DFT results

AuCu2Zn (100) surface (space group I4/mmm), 3.8-Å-thick slab; rMS-RPBEl (remark: doubtful); electron work function: 4.52 eV
TaRuPtPd (space group Pmmm), neutral Ru(Ta), calculated in a cell of 32 atoms; r2SCAN; mean density of states in a window of roughly ±0.4 eV centred on EF: 0.782 states/eV per atom
Li4AlGa3Se8 (space group I-4m2); rSCAN (remark: doubtful: it includes the strain energy of another functional's geometry); ΔHf: -1.09 eV atom⁻¹
Cu2ZnSiSTe3 (space group Cm), Hg(Zn), substitution level 1/4; N12; substitutional energy: 0.62 eV
KCuS (space group Pnma), (001) surface, 12.4 Å film; PET-OMat-S (machine-learned potential); γ_surf: 0.33 J m-2
Nb4Ir4Ga2BiSb (space group I-4); PBEsol; K0: 186 GPa
Ag6Cu (11-20) surface (space group R-3m), 7.1-Å-thick slab; r2SCAN; mean NN distance: 2.717 Å; distance between the top and bottom atomic planes of the slab: 5.682 Å; smallest interatomic separation: 2.383 Å
CdAlCl4 (space group P-1), sheet, 1 layer; PET-MAD-S 1.6+D3(BJ) (machine-learned potential); energy of cleavage: 0.18 J m-2